First-principles data

* a-Si3N4 surface bearing 4.3 NH2 groups and 4.3 NH groups per nm², reaction [C2H2N3]* + MoO2Cl2 → Cl* + [C2H2N3]MoO2Cl at a full inhibitor layer of 1,2,4-triazole (bound by triazole + NH2* → C2H2N3* + NH3; 3.4 per nm²), less one molecule per cell,, 1.16 nm² periodic slab, gas held at 10 Pa: transition-state theory on optB88-vdW//r2SCAN+rVV10 (remark: not checked against measurements; its edge-sharing tetrahedra may be unusually reactive; one patch of a glass that a learned potential made; the slab has a lower form; with estimated vibrations) log10 of net reaction events per site per second at 250 °C, disregarding competing reactions -13.6, log10 of net reaction events per site per second at 400 °C, disregarding competing reactions -10.6, log10 of net reaction events per site per second at 550 °C, disregarding competing reactions -8.8
* clean Ru(0001) surface, reaction Ru(EtCp)2 → C14H17Ru* + H* (by C-H scission; Ru(EtCp)2 = bis(ethylcyclopentadienyl)ruthenium) at a full inhibitor layer of methoxytrimethylsilane (bound by SiMe3(OMe) → SiC4H11O* + ½ H2; 2.5 per nm²), less one molecule per cell,, 1.57 nm² periodic slab, gas held at 10 Pa: transition-state theory on optB88-vdW//r2SCAN+rVV10 (remark: not checked against measurements; a higher saddle may lie on the way; assumes that the H is carried off; with estimated vibrations) log10 of net reaction events per site per second at 150 °C, disregarding competing reactions 1.2, log10 of net reaction events per site per second at 250 °C, disregarding competing reactions 0.7, log10 of net reaction events per site per second at 350 °C, disregarding competing reactions 0.4
* dried amorphous SiO2, with strained, exposed Si and 1.4 free OH per nm², reaction O-H* + GeCl4 → O-GeCl3* + HCl, 1.45 nm² cell, gas at 10 Pa: transition-state theory on ωB97M-V//r2SCAN+rVV10 (remark: r2SCAN+rVV10 missed its lab check on sticking probabilities; one patch of a glass that a learned potential made; the slab has a lower form) log10 of net reaction events per site per second at 150 °C, disregarding competing reactions -7.8, log10 of net reaction events per site per second at 250 °C, disregarding competing reactions -6.4, log10 of net reaction events per site per second at 350 °C, disregarding competing reactions -5.4, log10 of net reaction events per site per second at 450 °C, disregarding competing reactions -4.7